r2SCAN+rVV10 run on InP (110) surface, otherwise clean, reaction CH3* + H* → CH4(g) (recombinative desorption) at two top atoms that face each other across a trough (In-CH3 and P-H), 1.47 nm² cell finished: q_B(reacting In, TS) = 0.98 e, q_B(reacting P, TS) = -0.76 e, q_B(reacting H, TS) = 0.12 e, q_B(reacting C, TS) = -0.42 e